Calculated properties

ordered Hg₀.₅Zn₀.₅Se₀.₅Te₀.₅ (P3m1) by vdW-DF-cx (remark: doubtful: it includes the strain energy of another functional's geometry) -> enthalpy of formation -0.3 eV atom⁻¹
BiSb5Te9 (Cm), sheet, 1 layer by r2SCAN+D3(BJ)-ATM (remark: doubtful: it includes the strain energy of another functional's geometry) -> enthalpy of formation -0.1 eV atom⁻¹
ordered PdSi₀.₇₅Ge₀.₂₅ (Pm) by PBEsol -> enthalpy of formation -0.6 eV atom⁻¹
ordered Ga₀.₄Al₀.₆As₀.₄Sb₀.₄P₀.₂ (Cm) by LDA -> enthalpy of formation -0.3 eV atom⁻¹